Calculated properties

Ti6InSn [P-6m2] | r²SCAN+SOC | DOS near E_F (about ±0.2 eV) 0.819 states/eV per atom